First-principles data

Q: What does ωB97M-V//ωB97X-D3(BJ) give for gaseous MoO2(acac)2 (name: bis(acetylacetonato)dioxomolybdenum)?
A: The Mo 4d share of the extra electron's orbital in the relaxed anion is 61 %, the O 2p share of the extra electron's orbital in the relaxed anion is 31 %, the share of the extra electron's orbital in the relaxed anion that lies outside the free atoms' occupied shells is 5 % and the root-mean-square radius of the extra electron's orbital in the relaxed anion is 1.6 Å.

Task: estimate the ωB97M-V//ωB97X-D3(BJ) result for gaseous MoOCl(OEt) (name: chloro(ethoxo)oxomolybdenum).
Answer: Mo 4d share of the extra electron's orbital in the relaxed anion 70 %, Mo 5s share of the extra electron's orbital in the relaxed anion 24 % and root-mean-square radius of the extra electron's orbital in the relaxed anion 1.6 Å

Q: What does ωB97M-V//ωB97X-D3(BJ) give for gaseous MoO2(OMe) (name: methoxodioxomolybdenum)?
A: The Mo 4d share of the extra electron's orbital in the relaxed anion is 62 %, the Mo 5s share of the extra electron's orbital in the relaxed anion is 26 %, the O 2p share of the extra electron's orbital in the relaxed anion is 10 % and the root-mean-square radius of the extra electron's orbital in the relaxed anion is 1.6 Å.

Task: estimate the ωB97M-V//ωB97X-D3(BJ) result for gaseous Mo(MeCp)(CO)(NO) (name: carbonyl(methylcyclopentadienyl)(nitrosyl)molybdenum).
Answer: Mo 4d share of the extra electron's orbital in the relaxed anion 58 %, C 2p share of the extra electron's orbital in the relaxed anion 23 %, O 2p share of the extra electron's orbital in the relaxed anion 15 % and root-mean-square radius of the extra electron's orbital in the relaxed anion 1.7 Å

Task: estimate the ωB97M-V//ωB97X-D3(BJ) result for gaseous MoO2Br2 (name: dibromodioxomolybdenum).
Answer: Mo 4d share of the extra electron's orbital in the relaxed anion 59 %, Br 4p share of the extra electron's orbital in the relaxed anion 18 %, O 2p share of the extra electron's orbital in the relaxed anion 16 %, share of the extra electron's orbital in the relaxed anion that lies outside the free atoms' occupied shells 5 % and root-mean-square radius of the extra electron's orbital in the relaxed anion 1.7 Å